Hf2TiSe4Te2 (space group P3m1, trigonal), +2.25% shear strain between [11-20] and [0001] by SG4 => theoretical band-gap energy 0.00 eV
SbPS (space group P1, triclinic) by TASK => theoretical band-gap energy 1.59 eV
rock salt BaTe by PBEsol => theoretical band-gap energy 1.42 eV
ordered In0.5Ga0.25Al0.25As0.25P0.75 (space group Cm, monoclinic) by r2SCAN => theoretical band-gap energy 1.48 eV
SnSTe (space group C2/m, monoclinic), -1.6% biaxial strain in the (100) plane by HSE06 => theoretical band-gap energy 0.00 eV
AgBiF4 (space group I4_1/amd, tetragonal), +1.6% biaxial strain in the (001) plane by r2SCAN => theoretical band-gap energy 3.47 eV
Mg2SnSiP4 (space group I-4) by HSEsol => theoretical band-gap energy 2.25 eV
CrGaNbVO8 (space group Cm, monoclinic) by B3PW91 => theoretical band-gap energy 4.19 eV
Si2N2O (space group Cmc2_1, orthorhombic), -1.6% biaxial strain in the (100) plane by evGW0@PBEsol => theoretical band-gap energy 7.43 eV
Cu2CdHfSe2Te2 (space group Fmm2, orthorhombic), +1% biaxial strain in the (001) plane, other dimensions held by LDA => theoretical band-gap energy 0.68 eV
Ba2Ga2O5 (space group C2/m, monoclinic) by PBEsol => theoretical band-gap energy 2.84 eV
Sb2ScAlO6 (space group R3m), +0.75% shear strain between [1-100] and [0001] by PBEsol => theoretical band-gap energy 3.08 eV